Computed values

Q: What does DFT-HSE06 give for a vacant N site adjacent to an interstitial H atom in wurtzite gallium mononitride in P6_3mc (charge +1, spin 1/2, about Cs symmetry, nucleus: Ga with 3 N at 1.91 to 1.95 Å, with the most spin, mean of 2 alike) (remark: this charge is never the stable one; the isotropic part lacks core polarization)?
A: The ⁶⁹Ga A-tensor eigenvalue of least magnitude is 710 MHz, the intermediate-magnitude principal value of the ⁶⁹Ga hyperfine tensor is 712 MHz and the ⁶⁹Ga A-tensor eigenvalue of largest magnitude is 870 MHz.